Compound & Symmetry & Method & Remark & Total magnetic moment per atom [μ_B/atom] \\
\hline
NaAgMgTe$_{2}$ & P3m1 & r2SCAN+rVV10 & - & 0.0 \\
rhombohedral KIO3 & R3m & hybrid DFT (HSE06) & - & 0.0 \\
Li$_{3}$CrF$_{4}$ & P4/mmm & r2SCAN+U & the magnetic order is undecided & 0.0 \\
SrZrN2 & P4/nmm & r2SCAN+rVV10 & - & 0.0 \\
NaBCl$_{4}$ & I$\bar{4}$ & DFT (r2SCAN) & - & 0.0 \\
NaReO3 & Pm-3m & r2SCAN+rVV10 & the magnetic order is undecided & 0.0 \\
CaHfF$_{6}$ & Fm$\bar{3}$m & DFT (r2SCAN) & - & 0.0 \\
RbTaO$_{3}$ & Amm2 & DFT (r2SCAN) & - & 0.0 \\
NaAlS$_{2}$ & Cc & r2SCAN+rVV10 & - & 0.0 \\
K$_{2}$CuVS$_{4}$ & Fddd & DFT (r2SCAN) & - & 0.0 \\
FeB-type YNi & - & DFT (r2SCAN) & - & 0.0 \\
Mg$_{2}$GeO$_{4}$ & P4$_{1}$22 & hybrid DFT (HSE06) & - & 0.0 \\
CaPd$_{2}$Ge$_{2}$ & I4/mmm & DFT (r2SCAN) & - & 0.0 \\
SrCoRuAs2 & I-4m2 & DFT (r2SCAN) & - & 0.0 \\
BiSbTe & P4/nmm & r2SCAN+rVV10 & - & 0.0 \\
Co$_{2}$Ni$_{3}$B$_{4}$ & Immm & DFT (r2SCAN) & - & 0.0 \\
TaCr3H8 & Pm-3m & DFT (r2SCAN) & - & 0.8 \\
Ba2Pd & R-3m & DFT (r2SCAN) & - & 0.0 \\
Ti$_{2}$FeC & I4mm & DFT (PBE) & - & 0.0 \\
Ba$_{4}$BeO$_{3}$Te$_{2}$ & P6$_{3}$/mmc & DFT (r2SCAN) & - & 0.0 \\
Cs2AgAlP2 & Ibam & r2SCAN+rVV10 & - & 0.0 \\
Rb$_{2}$CaHfO$_{4}$ & P2/c & DFT (r2SCAN) & - & 0.0 \\
LaIn$_{3}$O$_{6}$ & R$\bar{3}$ & DFT (r2SCAN) & - & 0.0 \\
MgPdCuGe & F$\bar{4}$3m & DFT (r2SCAN) & - & 0.0 \\